Calculated properties

[HSE06] C [Fd-3m], B on C's site next to B on C's site, charge -1, spin 1/2, about D3d symmetry, nucleus: C with 4 C at 1.54 Å, 4.95 Å from the atom with the most spin, mean of 6 alike: smallest-magnitude principal value of the ¹³C hyperfine tensor = 1.18 MHz, ¹³C hyperfine tensor eigenvalue with the second-largest absolute value = 1.27 MHz, largest-magnitude principal value of the ¹³C hyperfine tensor = 2.82 MHz, core-polarization contribution to the ¹³C isotropic hyperfine coupling constant = -0.47 MHz